Computed values

hybrid DFT (HSE06) run on CuNiFe₄O₈ [C2/m, #12] finished: calculated band gap = 2.48 eV
DFT (r2SCAN) run on KZn(BH₄)₃ [R3, #146] finished: mean Bader charge (K) = 0.89 e, mean Bader charge (Zn) = 1.07 e, mean Bader charge (B) = 1.78 e, mean Bader charge (H) = -0.61 e
DFT (r2SCAN) run on A-type yttrium oxide [P3̄m1, #164] finished: mean electron mass = 0.85 m_e
DFT (r2SCAN) run on Ta₂MoB₂ [P4/mbm, #127] (remark: metallic, and in good metals electrons carry most of the heat) finished: bulk over shear modulus = 1.35, longitudinal sound speed = 6.66 km/s, transverse sound speed = 4.06 km/s, mean sound speed = 4.49 km/s, Debye temperature = 582 K, minimum lattice thermal conductivity = 1.6 W/(m K)
r2SCAN+rVV10 run on Rb₃KAu₂Sb₂ [Pm, #6] finished: field gradient Vzz (K) = -0.28 ×10²¹ V/m², field gradient's asymmetry (K) = 0.30, quadrupole coupling size (K) = 0.414 MHz, highest NQR line (K) = 0.210 MHz
r2SCAN+rVV10 run on Rb₃Ce₂PuS₆ [C2/m, #12] finished: calculated least direct gap = 0.38 eV, calculated band gap with spin-orbit coupling = 0.46 eV
r2SCAN+rVV10 run on NaPb₂LaCl₈ [P2/m, #10] finished: distance to the next valence band = 0.12 eV
DFT (r2SCAN) run on NiRh2Ir [C2/m] finished: nearest neighbours (Rh–Rh) = 2.62 Å, nearest neighbours (Ni–Ir) = 2.63 Å
r2SCAN+rVV10 run on tin(IV) iodide (SnI₄) [P4̄3m, #215] finished: energy above hull = 31 meV/atom, cohesive energy = 2.23 eV/atom, density = 4.62 g/cm³, formation energy with spin-orbit coupling = -0.368 eV/atom; vs expt.: SnI4 (Pa-3): cohesive energy = 1.91 eV per atom (heats of formation), density = 4.47 g/cm³ (273 K), formation enthalpy = -215.3 kJ/mol
DFT (r2SCAN) run on YScGeSe [R3m, #160] finished: interband ε2 (0.5 eV) = 11, interband ε2 (0.75 eV) = 13, interband ε2 (1 eV) = 13, interband ε2 (1.25 eV) = 15, interband ε2 (1.5 eV) = 14, interband ε2 (2 eV) = 12
r2SCAN+rVV10 run on C₄H₁₆CaCl₂N₈O₄ [P2₁/c, #14] finished: electrons per atom (filled shells, H 1s) = 0.5, band centre from the valence band top (filled shells, H 1s) = -7.22 eV, electrons per atom (filled shells, Cl 3p) = 5.7, band centre from the valence band top (filled shells, Cl 3p) = -0.82 eV
DFT (r2SCAN) run on LiMgIrO₄ [Imma, #74] finished: elastic constant (C44) = 73.3 GPa, elastic constant (C55) = 61.8 GPa, elastic constant (C66) = 46.1 GPa
DFT (r2SCAN) run on Pd₃Au₂Zn₄ [C2/m, #12] finished: plasma frequency = 7.01 eV, rms Fermi velocity = 10.3 ×10⁵ m/s, resistivity times mean free path = 10.7 ×10⁻¹⁶ Ω m², lowest plasma frequency = 6.26 eV, highest plasma frequency = 7.74 eV, resistivity times mean free path along best axis = 9.02 ×10⁻¹⁶ Ω m²
r2SCAN+rVV10 run on Cs₄GeS₄ [P4₂/nmc, #137] finished: mean electron mass = 0.80 m_e
r2SCAN+U run on YNi₄Au₃O₁₂ [Im3̄, #204] finished: sizes of spin moments (with spin-orbit coupling, Ni) = 1.23 μB, net spin moment (with spin-orbit coupling) = 4.04 μB per formula unit
DFT (r2SCAN) run on Li₃Pu₂HfSe₆ [C2/m, #12] finished: plasma frequency = 0.77 eV, rms Fermi velocity = 1.00 ×10⁵ m/s, resistivity times mean free path = 97.4 ×10⁻¹⁶ Ω m², lowest plasma frequency = 0.38 eV, highest plasma frequency = 1.11 eV, resistivity times mean free path along best axis = 46.8 ×10⁻¹⁶ Ω m²
r2SCAN+rVV10 run on CuH2C10O4F12 [P-1] finished: elastic constant (C44) = 4.8 GPa, elastic constant (C55) = 8.1 GPa, elastic constant (C66) = 11.7 GPa, elastic constant (C14) = 0.0 GPa, elastic constant (C15) = 1.3 GPa, elastic constant (C16) = -3.2 GPa
r2SCAN + spin-orbit coupling run on Sr₃Te₂S [P3̄m1, #164] finished: valence spin splitting = 0.00 meV, valence spin splitting coefficient α = 0.00 eV Å, conduction spin splitting = 0.00 meV, conduction spin splitting coefficient α = 0.00 eV Å
DFT (r2SCAN) run on La₂Ni₄CuSn₃ [P4̄m2, #115] finished: states at the Fermi level per eV per atom of its element (La 5d) = 0.75, states at the Fermi level per eV per atom of its element (La 4f) = 0.084, states at the Fermi level per eV per atom of its element (Ni 3d) = 0.68, states at the Fermi level per eV per atom of its element (Cu 3d) = 0.16, states at the Fermi level per eV per atom of its element (Sn 5s) = 0.042, states at the Fermi level per eV per atom of its element (Sn 5p) = 0.51
DFT (r2SCAN) run on ZrNiSi [Pnma, #62] finished: reflectance (450 nm) = 49 %, reflectance (550 nm) = 48 %, reflectance (633 nm) = 51 %, reflectance (650 nm) = 51 %
hybrid DFT (HSE06) run on K3Ge(OH)S3·H2O [P-1] finished: calculated band gap = 4.28 eV; vs expt.: band gap = 3.7 eV (triclinic)
DFT (r2SCAN) run on Th2ScNi2 [P4/mbm] finished: states at Fermi level with spin-orbit coupling = 0.84 per eV per atom
DFT (r2SCAN) run on K₃Ba₂OsO₆ [C2/m, #12] finished: distance to the next valence band of its spin = 0.01 eV
r2SCAN+rVV10 run on LiCe₂Br₆ [C2/m, #12] finished: electron mass within layers = 18 m_e, electron density of states mass = 12 m_e, effective density of conduction states at 300 K = 1.1e+21 per cm³, distance to the next conduction band of its spin = 0.00 eV, distance to the conduction bottom of the other spin = 0.21 eV, hole mass = 15 m_e